Ti2TaNb3 (P-1), (001) surface, 13.8 Å film / HSE06 / theoretical E_gap: 0.0 eV